| Compound | Case | Theory | Remark | Result |
|---|---|---|---|---|
| baddeleyite-type HfO₂ | hafnium–oxygen divacancy (Va_Hf–Va_O), charge -3, spin 1/2, on the O site with 3 Hf at a mean 2.08 Å, about C1 symmetry, nucleus: O with 4 Hf at 2.10 to 2.27 Å, 2.1 Å from the atom with the most spin | PBEsol on HSE06 geometries | - | isotropic ¹⁷O hyperfine coupling a -6.56 MHz; axial ¹⁷O hyperfine coupling b (A∥ = a + 2b) -1.76 MHz; net spin on the atom (in its Voronoi cell) 0.014 electrons |
| alpha-quartz SiO₂ | vacant Si site, charge -3, spin 1/2, about C1 symmetry, nucleus: O with 1 Si at 1.61 Å, with the most spin | HSE06 | HSE06, which gave the structure, may spread the hole too far | isotropic ¹⁷O hyperfine coupling a -70.5 MHz; axial ¹⁷O hyperfine coupling b (A∥ = a + 2b) -104 MHz; quadrupole coupling eQVzz/h of ¹⁷O -11.1 MHz; field-gradient asymmetry η 0.61; net spin on the atom (in its Voronoi cell) 0.683 electrons; net s spin on the atom (in its PAW sphere) 0.013 electrons |